{"compound": "hydroxylated β-Ga2O3(010), with 5.8 terminal OH and 5.8 bridging OH per nm², after adsorbing 2.9 HCl per nm²", "system": "removal of one surface atom as H2O(g), 1.37 nm² cell", "method": "r2SCAN+rVV10", "remark": "not checked against measurements; an upper bound", "removal energy of the most easily removed site found, with surface species providing any ligands [eV]": 0.68}
{"compound": "non-crystalline TiO2 with 4.1 surface OH groups per square nanometer", "system": "reaction [C2H5O]* + Ru(tmm)(CO)3 → [C2H5O]Ru(tmm)(CO)2* + CO (Ru(tmm)(CO)3 = tricarbonyl(trimethylenemethane)ruthenium) at a full inhibitor layer of ethanol (bound by EtOH + OH* → C2H5O* + H2O; 4.1 per nm²), A = 1.46 nm² per cell", "method": "r2SCAN+rVV10", "remark": "not checked against measurements; one patch of a glass that a learned potential made; the separated products may be too high", "ΔE, separated reactants → separated products [eV]": 0.81}
{"compound": "β-trisilicon tetranitride", "space_group": "P63/m", "system": "N_Si center, total spin moment of 1 μB in the 0 charge state and 0 μB in the -1 charge state, with a metastable structure in the -1 charge state", "method": "HSE06", "remark": "such values missed their lab check", "lattice relaxation energy in charge state 0, starting from the relaxed structure of charge state -1 [eV]": 0.71, "Huang–Rhys factor on the q = 0 potential energy surface, starting from the q = -1 structure": 11, "effective mode energy in charge state 0, one-dimensional 0/-1 configuration coordinate [meV]": 51, "lattice relaxation energy in charge state -1, starting from the relaxed structure of charge state 0 [eV]": 0.68, "Huang–Rhys factor on the q = -1 potential energy surface, starting from the q = 0 structure": 12, "effective mode energy in charge state -1, one-dimensional 0/-1 configuration coordinate [meV]": 47}
{"compound": "Al0.75Sc0.25N, layered hexagonal, buckling suppressed by constraint, La dopant on 16.7% of cation sites", "system": "εxx = εyy = +3% referred to the wurtzite phase's (0001) plane, one SQS realization, Al28Sc12La8N48", "method": "PBEsol", "remark": "not checked against measurements", "film energy relative to the wurtzite-type film [meV per formula unit]": 146.2}
{"compound": "conversion of [GeF(OH)5]²⁻ and HF to [GeF2(OH)4]²⁻ and H2O in the aqueous phase", "method": "r2SCAN-D4/SMD//B3LYP-D4 with no outer waters", "remark": "not checked against measurements, and ωB97M-V/SMD's mean absolute error on binding constants is 8.1 log units", "common logarithm of the reaction equilibrium constant at 25 °C": 11.2}
{"compound": "amorphous gallium zinc oxide with an atomic Ga:Zn ratio of 1:5", "system": "O atom (bonded to 1 Ga and 3 Zn; to 2 Ga and 2 Zn without the defect; 2.19 Å from the defect) at an O vacancy (charge +2; the missing O was bonded to 1 Ga and 3 Zn; nearest metals Zn at 2.1 Å, Zn at 2.2 Å, Zn at 2.3 Å, Ga at 2.4 Å and Zn at 3.5 Å)", "method": "r2SCAN", "remark": "such values missed their lab check; a learned potential made the glass; includes a lasting rearrangement of the glass", "C_Q(¹⁷O) [MHz]": 3.61, "ηQ": 0.65}
{"compound": "hydrogen interstitial (H_i) in amorphous In-Ga oxide with In:Ga = 1:1", "system": "averaged over sites", "method": "HSE06 + transition-state theory with r2SCAN prefactors", "remark": "a learned potential made the glass; not checked against measurements; in r2SCAN it would probably ionise first at some sites", "log10 of the hop rate (s⁻¹) for the lowest-barrier H jump between metal atoms, charge state -1, 100 °C": 2.3, "log10 of the hop rate (s⁻¹) for the lowest-barrier H jump between metal atoms, charge state -1, 250 °C": 5.4, "log10 of the hop rate (s⁻¹) for the lowest-barrier H jump between metal atoms, charge state -1, 400 °C": 7.1}
{"compound": "the aqueous oxidation of the Si-H bond of Si(OSiH3)3-H (a cluster model of silicon's native oxide) by H2O2 with H3O⁺", "system": "3 further explicit waters, etchant at 1 mol/L, its parts already together, multistep oxidation", "method": "ωB97M-V/SMD//B3LYP-D4", "remark": "this method missed its lab check", "gas-phase electronic contribution to ΔG‡ at 25 °C [kJ/mol]": 57.3, "solvation part of ΔG_act (continuum model, T = 25 °C) [kJ/mol]": 16.3, "zero-point vibrational energy (ZPVE) contribution to the Gibbs energy of activation at 25 °C [kJ/mol]": -4.9, "thermal enthalpy contribution to the Gibbs free energy of activation at 25 °C [kJ/mol]": 0.3, "−TΔS‡ at 25 °C [kJ/mol]": 53.7}
{"compound": "one Cu atom adsorbed on 2% biaxially tensile-strained free-standing pristine graphene", "method": "r2SCAN+rVV10", "remark": "this method missed its lab check", "binding strength at the deepest site, measured from the isolated atom (positive if bound) [eV]": 0.69, "transition-state energy for penetration relative to the free atom [eV]": 7.53, "energy change on moving one Cu atom from the bulk to its most stable site [eV]": 3.44, "E_f of the penetration transition state (μ_Cu = bulk Cu) [eV]": 11.66}
{"compound": "glassy phosphosilicate network of composition Si32P4O74 with 0.125 P atoms per Si", "system": "reaction P=O + NH3 → P(NH2)-OH of one molecule with one P=O bond, avg. over 3 typical bond sites", "method": "r2SCAN on r2SCAN+rVV10 geometries", "remark": "barely checked against measurements; the glass is a bond-switching model; probably about 0.2 eV too low, to judge by coupled cluster on molecules; at some sites it includes the molecule's move from another atom, where it may react more easily", "E_act with respect to the molecule's most favorable state next to the bond [eV]": 1.85}
{"compound": "gas-phase reaction WO2(OiPr)2 → WO2(OiPr) + OiPr", "method": "PBE0-D3(BJ)", "reactant W-O distance to the leaving group [Å]": 1.854, "total Wiberg-Mayer bond index to the leaving ligand": 0.92, "inverse compliance constant of the breaking bond [N/m]": 453, "total Bader charge of the departing ligand in the reactant complex [e]": -0.52, "electronic dissociation energy to frozen fragments [kJ/mol]": 477}
{"compound": "bare Ir(111)", "system": "C atom (bonded to 3 H and Si; one of 3 alike) of intact adsorbed SiMe3Cl, coverage 0.98 per nm²", "method": "r2SCAN on r2SCAN+rVV10 geometries", "remark": "at best metastable, as a reacted form is lower", "Bader effective charge of carbon in the ground state [e]": -0.81, "atoms-in-molecules (AIM) charge on C with the core vacancy present and its charge counted [e]": -1.45, "screening electrons gained by the adsorbate with the core hole (Bader count, which overstates charge transfer)": 0.30, "full span of initial-state C 1s XPS shifts within the set of like atoms (highest − lowest) [eV]": 0.19}